Simulation summary

When a single Ru adatom on Co(0001) with Al in a quarter of its top layer is calculated with RPBE (remark: the added element's arrangement is assumed), the nearest-neighbor Co distance at the lowest-energy site is 2.38 Å, the zad − z_top(clean) at the lowest-energy site is 1.52 Å, the QTAIM (Bader) charge at the minimum-energy site is -0.17 e and the abs(μ_spin) on the adatom (Hirshfeld, lowest site) is 2.13 μB.